Computed values

According to G0W0@ωB97X-D3(BJ)//ωB97X-D3(BJ), gaseous SiHMe(OEt) (name: ethoxohydrido(methyl)silicon) (remark: not checked against measurements) has a binding energy of occupied level 1 (counted from the highest, with levels of like energy grouped) of 7.8 eV, a binding energy of occupied level 2 (counted from the highest, with levels of like energy grouped) of 10.9 eV, a binding energy of occupied level 3 (counted from the highest, with levels of like energy grouped) of 11.2 eV, a binding energy of occupied level 4 (counted from the highest, with levels of like energy grouped) of 11.3 eV, a binding energy of occupied level 5 (counted from the highest, with levels of like energy grouped) of 11.7 eV and a binding energy of occupied level 6 (counted from the highest, with levels of like energy grouped) of 11.9 eV. According to G0W0@ωB97X-D3(BJ)//ωB97X-D3(BJ), gaseous Ga(allyl) (name: (allyl)gallium) has a binding energy of occupied level 1 (counted from the highest, with levels of like energy grouped) of 7.9 eV.